Tl2PbPuCl8 [#10] was studied in r2SCAN+rVV10, where its sizes of spin moments (with spin-orbit coupling, Pu) equals 3.67 μB and its net spin moment (with spin-orbit coupling) equals 3.84 μB per formula unit.

Within r2SCAN, V4SnC2Sb [P-6m2] is found to have a sizes of spin moments (with spin-orbit coupling, V) of 0.58 μB and a net spin moment (with spin-orbit coupling) of 0.25 μB per formula unit.

Within r2SCAN+rVV10, TlAc2US6 [#146] is found to have a sizes of spin moments (with spin-orbit coupling, U) of 1.10 μB.

Ba2NpHfO6 [#12] was studied in r2SCAN, where its sizes of spin moments (with spin-orbit coupling, Np) equals 2.45 μB.

Within r2SCAN+U, RaEuFe2O5 [I4/mmm] is found to have a sizes of spin moments (with spin-orbit coupling, Eu) of 6.21 μB and a net spin moment (with spin-orbit coupling) of 0.69 μB per formula unit.

FrUCl6 [#166] was studied in r2SCAN+U, where its sizes of spin moments (with spin-orbit coupling, U) equals 1.02 μB.

Within r2SCAN, Cd2ZnPuO6 [#146] is found to have a sizes of spin moments (with spin-orbit coupling, Pu) of 0.01 μB.

Within r2SCAN+U, K2SrNpO4 [#10] is found to have a sizes of spin moments (with spin-orbit coupling, Np) of 2.45 μB and a net spin moment (with spin-orbit coupling) of 2.87 μB per formula unit.

Within r2SCAN+rVV10, CsMnInTe3 [#15] is found to have a sizes of spin moments (with spin-orbit coupling, Mn) of 4.32 μB.

Within r2SCAN, Th2CmO6 [#164] is found to have a sizes of spin moments (with spin-orbit coupling, Cm) of 5.67 μB and a net spin moment (with spin-orbit coupling) of 5.82 μB per formula unit.

Within r2SCAN, HfNb2Fe [#63] is found to have a sizes of spin moments (with spin-orbit coupling, Fe) of 1.01 μB and a net spin moment (with spin-orbit coupling) of 0.64 μB per formula unit.

Rb4ScNp3Te8 [#166] was studied in r2SCAN+rVV10, where its sizes of spin moments (with spin-orbit coupling, Np) equals 3.71 μB and its net spin moment (with spin-orbit coupling) equals 11.65 μB per formula unit.

EuAuAl6 [#123] was studied in r2SCAN, where its sizes of spin moments (with spin-orbit coupling, Eu) equals 6.81 μB.

Ba2LuWO6 [#166] was studied in r2SCAN+U, where its sizes of spin moments (with spin-orbit coupling, W) equals 0.41 μB.

AgBiCu2F8 [#97] was studied in r2SCAN+U, where its sizes of spin moments (with spin-orbit coupling, Cu) equals 0.78 μB.

Fe2RuPt9 [#123] was studied in r2SCAN, where its sizes of spin moments (with spin-orbit coupling, Fe) equals 3.57 μB and its sizes of spin moments (with spin-orbit coupling, Ru) equals 1.86 μB.

Within r2SCAN, Cu2MnHfS4 [#121] is found to have a sizes of spin moments (with spin-orbit coupling, Mn) of 4.14 μB.

HgVF6 [R-3] was studied in r2SCAN, where its sizes of spin moments (with spin-orbit coupling, V) equals 0.76 μB.

Fe5Ni6Ir [#71] was studied in r2SCAN, where its sizes of spin moments (with spin-orbit coupling, Fe) equals 3.01 μB, its sizes of spin moments (with spin-orbit coupling, Ni) equals 0.78 μB, its sizes of spin moments (with spin-orbit coupling, Ir) equals 0.68 μB and its net spin moment (with spin-orbit coupling) equals 19.45 μB per formula unit.

Cu3PuSe3 [R-3] was studied in r2SCAN, where its sizes of spin moments (with spin-orbit coupling, Pu) equals 4.67 μB.

Rh2TiSb [#139] was studied in r2SCAN, where its sizes of spin moments (with spin-orbit coupling, Ti) equals 0.21 μB.

K3PaTi2Te6 [#12] was studied in r2SCAN+rVV10, where its sizes of spin moments (with spin-orbit coupling, Pa) equals 0.74 μB, its sizes of spin moments (with spin-orbit coupling, Ti) equals 1.35 μB and its net spin moment (with spin-orbit coupling) equals 3.93 μB per formula unit.

Rb2SrPu2O7 [Aem2] was studied in r2SCAN+U, where its sizes of spin moments (with spin-orbit coupling, Pu) equals 2.47 μB.

K4La3PuTe8 [#166] was studied in r2SCAN+rVV10, where its sizes of spin moments (with spin-orbit coupling, Pu) equals 4.80 μB and its net spin moment (with spin-orbit coupling) equals 4.86 μB per formula unit.